DFT results

ωB97M-V/SMD//B3LYP-D4 with no outer waters gives Ge(H<sub>2</sub>PO<sub>4</sub>)<sub>2</sub>(OH)<sub>3</sub>⁻ (aq) (trigonal bipyramidal, singlet, ligand bound by 2 phosphoryl O, protonated at phosphoryl O ×4; ligand, in any protonation state: phosphate) a minimum Ge–O(phosphoryl) Wiberg bond order of 0.48, a largest Ge–O(phosphoryl) Wiberg bond index of the ligand of 0.49, a lowest Ge–OH Wiberg bond index of 0.70 and a maximum Ge–OH Wiberg bond index of 0.77.